Simulation summary

| Compound | Space group | Case | Method | Remark | Result |
|---|---|---|---|---|---|
| SrAgBiSe3 | P21/m | (010) surface, 6.3 Å film | HSE | - | E_vac − E_VBM 5.18 eV |
| orthorhombic AgBaInSSe₂ | Cmcm | - | MS0 | - | conduction-band effective mass 0.15 mₑ |
| NiAl2 | C2/m | (100) surface, 12.8 Å film | DFT-LDA | - | work function φ 4.47 eV |
| monoclinic Co₂Ge₃O₈ | C2/m | (100) face, d_slab = 14.3 Å | HSE | - | average nearest-neighbor distance 1.880 Å; geometric slab thickness excluding atomic radii 12.79 Å; minimum interatomic distance 1.849 Å |
| monoclinic In₂Sc₃Te₆ | C2/m | bismuth replacing indium, 1 out of 6 | HSE | - | density of electronic states g(E) within roughly 0.4 eV on either side of the Fermi level 0.111 states/eV per atom |
| hexagonal Ge₂IrTi₆ | P6̄2m | neutral germanium on the titanium site (14-fold site), cell size N_atoms = 27 | TASK | - | density of electronic states g(E) within roughly 0.4 eV on either side of the Fermi level 0.803 states/eV per atom |
| tetragonal Au₁₄MgMn | P4/mmm | neutral gold vacancy (site 2 of 5), cell size N_atoms = 32 | PBEsol+DMFT | - | largest persistent d-electron local moment in the paramagnet 3.955 μ_B; instantaneous d-shell moment (maximum over sites) 4.027 μ_B |
| Mo3WRu10Cu2 | Imm2 | - | GGA-PBEsol | - | B0 311 GPa |
| NbWS2Se2 | P3m1 | - | r2SCAN+rVV10 | - | density of electronic states g(E) within roughly 0.4 eV on either side of the Fermi level 0.365 states/eV per atom |
| 2H-MoS2 | P63/mmc | Co substituting for Mo, 1 in 8 | PBEsol+SOC | doubtful: the moment doesn't fit the electron count, so bands are partly filled on this k-mesh | net spin magnetisation per cell 2.052 μ_B; max. atomic spin moment ms 1.309 μ_B; largest orbital moment magnitude on any atom 0.070 μ_B |
| orthorhombic AuIr₂Lu₂Mg₃Y | Amm2 | - | PET-MAD-S 1.6 (machine-learned potential) | - | transverse elastic wave velocity in the polycrystal 1.822 km/s; Debye temperature (elastic) 223.5 K |
| CaGeO3 wollastonite | P-1 | Sc substituting for Ca (site 3 of 3), 1 in 6 | r²SCAN | - | a 7.266 Å; b 7.501 Å; c-axis length 8.125 Å; ⟨dNN⟩ (dopant site, 6-fold coordination) 2.180 Å; relative change in volume per atom -1.417 % |
| Zr5Rh4Cu | P4/mmm | (110) surface, 4.6 Å film | r2SCAN+SOC | - | work function φ 3.80 eV |
| Mg4CdTe5 | R3m | (11-20) surface, 9.1 Å film | vdW-DF-C09 | - | calculated energy gap 2.37 eV |
| trigonal AuNi₂Sn₂ | P3m1 | - | SevenNet-0 (machine-learned potential) | - | mean atomic volume 17.5 Å^3/atom |
| tetragonal GaMg₆Sn | P4/mmm | - | HSE | - | density of electronic states g(E) within roughly 0.4 eV on either side of the Fermi level 0.322 states/eV per atom |
| scandium oxybromide | - | neutral oxygen vacancy in a sheet, cell size N_atoms = 24 | HSE12 | - | E_vac − E_VBM 5.84 eV |
| orthorhombic bismuth metasilicate | Cmc2₁ | - | GGA-PBEsol | - | formation energy from the elements -1.94 eV per atom |
| tetragonal NNi₂Si₂Sr | I4/mmm | (100) face, d_slab = 3.8 Å | r²SCAN | - | surface formation energy 1.50 J/m^2 |
| orthorhombic Mg₂NiO₄ | Imma | cobalt replacing nickel, 1 out of 8 | GGA-PBEsol | - | net spin magnetisation per cell 1.05 μ_B; max. atomic spin moment ms 0.711 μ_B |
| orthorhombic As₂BeSi | Pmn2₁ | - | GGA-PBEsol | doubtful | direction-averaged hole mass mh (harmonic mean) 0.406 mₑ |
| rhombohedral CY₅ | R3̄m | neutral carbon interstitial, cell size N_atoms = 24 | r²SCAN | - | maximum host-atom displacement 0.196 Å |
| MgAu2Zn | Immm | - | r²SCAN | - | B0 111 GPa |
| trigonal AuBa₆Pt₂ | P3̄1m | - | PET-MAD-S 1.6 (machine-learned potential) | without LO-TO splitting | highest-frequency Γ mode without LO–TO splitting 106 cm⁻¹ |